Calculated properties

We ran HSE06 hybrid DFT on the (100) surface of Zr6O11 [Pmm2] (ending in Zr3O6 over Zr3O5, from the bulk band edges) and found that its ionization potential (IP) is 3.1 eV. We ran r2SCAN meta-GGA on the La2Ir3Sb4(101) surface [Pnma] (terminated by La over La and Sb and, on the other side, terminated by La over Ir) and found that its average surface energy is 1.13 J/m2 and its mean direction-averaged surface stress (tensile positive) is 0.9 N/m. When Mg vacancy in Mg2(BO3)F [Pnma] (site 4c at 0.13 0.25 0.57) is calculated with HSE06 hybrid DFT (remark: further charges may be stable), the transition level ε(1-/2-) measured from the VBM is 1.69 eV and the transition level ε(1-/2-) measured down from the CBM is 4.85 eV. We ran HSE06 hybrid DFT on a Si-for-In substitution paired with a C-for-O substitution in bixbyite In2O3 [Ia-3] (remark: C_O–Si_In(+5) has rearranged away from the named sites; C_O–Si_In(+5) may not be converged) and found that its total magnetization for charge state q = +5 is 0 Bohr magnetons. We ran r2SCAN with HSE06 band edges on a Ba-for-K substitution in KGaH4 [Pnma] and found that its zero-phonon line (ZPL) for hole capture at q = -1 is 4.70 eV, its relaxation energy for hole capture in charge state -1 is 1.51 eV, its mean phonon energy of the q → q + 1 hole-capture transition with q = -1 is 65 meV, its classical activation barrier to radiationless hole capture at a centre of charge -1 is 1.69 eV, its PL peak position for radiative hole capture by the -1 charge state is 3.19 eV and its PL FWHM (300 K, hole capture, initial charge -1) is 0.80 eV. We ran r2SCAN meta-GGA on the (021) surface of Ba4Ru3O10 [Cmce] (ending in Ba over BaO, from the bulk band edges) and found that its electron affinity (EA) is 2.2 eV. When the La11V4O26(11-2) surface [P-1] (terminated by O (out of 6 O) over 5 O (out of 6 O) and 2 O) is calculated with r2SCAN meta-GGA, the workfunction is 3.5 eV. When the Heusler Pd2MnAl(100) surface (terminated by half a plane of MnAl over 2 Pd) is calculated with r2SCAN meta-GGA, the outward relaxation of surface Al atoms relative to the slab center is -0.34 Å and the outward relaxation of surface Mn atoms relative to the slab center is -0.11 Å. When a Ge-for-Ga substitution paired with a C-for-O substitution in β-Ga2O3 [C2/m] is calculated with HSE06 hybrid DFT (remark: the host may rearrange around C_O–Ge_Ga(+7); C_O–Ge_Ga(+7) may not be converged; C_O–Ge_Ga(+5) may not be converged; the host may rearrange around C_O–Ge_Ga(+5)), the transition level ε(7+/5+) measured from the VBM is 0.90 eV and the transition level ε(7+/5+) measured down from the CBM is 3.29 eV. We ran r2SCAN meta-GGA on Sr2MgRuO6 [C2/m] and found that its formation energy from the elements is -2.4 eV atom⁻¹. When the CuAlTeSe(110) surface [Cc] (terminated by Te over Al, from the bulk band edges) is calculated with HSE06 hybrid DFT, the ionization potential (IP) is 5.7 eV. We ran r2SCAN+rVV10 with HSE06 band edges on a Se-on-Si antisite defect in SiSe2 [P2_1/c] (4e (0.12, 0.06, 0.12)) (remark: further charges may be stable) and found that its transition level ε(2+/0) measured from the VBM is 0.56 eV, its transition level ε(2+/0) measured down from the CBM is 2.68 eV, its transition level ε(0/1-) measured from the VBM is 2.01 eV, its transition level ε(0/1-) measured down from the CBM is 1.23 eV, its transition level ε(1-/2-) measured from the VBM is 2.41 eV and its transition level ε(1-/2-) measured down from the CBM is 0.83 eV. We ran DD-RSH-CAM on H at an interstitial site in SrCrO4 [I4_1/a] and found that its transition level ε(1+/0) measured from the VBM is 2.33 eV and its transition level ε(1+/0) measured down from the CBM is 3.34 eV. We ran r2SCAN with HSE06 band edges on a Ca-on-In antisite defect in Ca3In2Si3O12 [Ia-3d] (at the defect's most favorable μ limit) and found that its formation energy ΔE_f with the Fermi level at the center of the bandgap is 0.43 eV. We ran r2SCAN with HSE06 band edges on a Mg-for-Ga substitution in CaGaO(BO3) [Ccc2] (remark: further charges may be stable) and found that its transition level ε(0/1-) measured from the VBM is 2.19 eV and its transition level ε(0/1-) measured down from the CBM is 3.67 eV. We ran r2SCAN+rVV10 on the NiSc7Br12(11-20) surface [R-3] (terminated by Br over Br, Br and Sc) and found that its m_loc of the uppermost Sc sites is 0.01 Bohr magnetons. We ran r2SCAN+rVV10 with HSE06 band edges on a Sb-on-S antisite defect in orthorhombic Sb2S3 (Wyckoff 4c, x = 0.38, y = 0.25, z = 0.56, in the chemical potential limit that most favors the defect) and found that its formation energy ΔE_f with the Fermi level at the center of the bandgap is 0.86 eV. When a S-for-P substitution in FeSi4P4 [P1] (1a site at x = 0.16, y = 0.01, z = 0.31, growth conditions giving the lowest defect formation energy) is calculated with r2SCAN with HSE06 band edges, the charge-state +1 formation energy (E_F at the VB maximum) is -0.25 eV and the charge-state 0 formation energy (E_F at the VB maximum) is 1.58 eV. When a Ta-for-Hf substitution paired with a Si-for-Hf substitution in HfO2 [Pca2_1] is calculated with HSE06 hybrid DFT, the pair binding energy for Fermi energy at mid-gap (energy released on pairing) is 0.35 eV and the pair binding energy for neutral pair from neutral constituents (energy released on pairing) is 0.13 eV. When the O vacancy in CuNb13O33 [C2/m] (4i site at (0.2, 0, 0.53)) is calculated with HSE06 hybrid DFT (remark: further charges may be stable; By its imaginary polar vibration the perfect crystal would distort at 0 K, and these numbers are for the undistorted form), the transition level ε(2+/1+) measured from the VBM is 1.97 eV, the transition level ε(2+/1+) measured down from the CBM is 0.00 eV, the transition level ε(1+/0) measured from the VBM is 1.97 eV and the transition level ε(1+/0) measured down from the CBM is 0.00 eV. When the (10-1) surface of HfS3 [P21/m] (ending in S over 2 S, from the bulk band edges) is calculated with HSE06 hybrid DFT, the ionization potential (IP) is 6.3 eV. We ran r2SCAN+U on the SnVSbO6(110) surface [P4_2nm] (terminated by 3 O over Sn2V2Sb2O6) and found that its surface energy σ is 1.1 J/m2. When a N-for-O substitution in tetragonal SrTiO3 (crystallographic site 4a located at 0, 0, 0.25) is calculated with r2SCAN with HSE06 band edges (remark: By its imaginary polar vibration the perfect crystal would distort at 0 K, and these numbers are for the undistorted form), the transition level ε(3+/2+) measured from the VBM is 1.11 eV and the transition level ε(3+/2+) measured down from the CBM is 2.27 eV. We ran r2SCAN meta-GGA on the Ag2ZrF6(101) surface [P4_2/mnm] (terminated by AgF over F) and found that its isotropic surface stress f (tensile positive) is -0.1 N/m. We ran r2SCAN meta-GGA on the Ni3Al7(100) surface [Im-3m] (terminated by 2 Al over NiAl4 and, on the other side, terminated by NiAl4 over Ni4Al4) and found that its average surface energy is 1.77 J/m2 and its mean direction-averaged surface stress (tensile positive) is 1.4 N/m. We ran r2SCAN meta-GGA on the HfGeS(101) surface [P4/nmm] (terminated by S over Ge) and found that its surface energy σ is 1.1 J/m2. When the neutral Te vacancy in SbTe [P-3m1] (2d (1/3, 2/3, z) with z = 0.06, Te-rich chemical potentials) is calculated with r2SCAN+rVV10, the formation energy without structural relaxation is 1.71 eV and the ΔM_net is 0.0 Bohr magnetons. When an O-for-Se substitution in TeSe5 [C2] (Wyckoff 4c, x = 0.11, y = 0.62, z = 0.82, in the chemical potential limit that most favors the defect) is calculated with r2SCAN+rVV10 with HSE06 band edges, the charge-state 0 formation energy (E_F at the VB maximum) is 1.30 eV, the charge-state -1 formation energy (E_F at the VB maximum) is 2.31 eV and the charge-state -2 formation energy (E_F at the VB maximum) is 2.95 eV. When the 6H-perovskite Ba3YRu2O9(0001) surface (terminated by half a plane of Y over 3 O, from the bulk band edges) is calculated with HSE06 hybrid DFT, the ionization potential (IP) is 2.7 eV. We ran PBE0 on K at an interstitial site paired with a S-for-O substitution in α-quartz SiO2 [P3_221] (remark: S_O–K_i(+2) is lower with its parts further apart) and found that its pair binding energy for S_{O}^• + K_{i}^• -> (S_{O}–K_{i})^•• (energy released on pairing) is -0.99 eV. When a Zn-on-Sn antisite defect in Zn2SnO4 [P4_122] is calculated with HSE06 hybrid DFT, the emission bandwidth at 300 K for electron capture by a center of charge -1 is 0.53 eV. When the low-temperature monoclinic BaBiO3(001) surface [P2_1/c] (terminated by O over 2 Ba and, on the other side, terminated by 2 O over 2 Bi) is calculated with r2SCAN meta-GGA, the average surface energy is 0.78 J/m2 and the mean direction-averaged surface stress (tensile positive) is 1.1 N/m.